KInP2 (space group P2_1) by r2SCAN+rVV10 → modulus of elasticity in shear 15 GPa, tensile modulus 40 GPa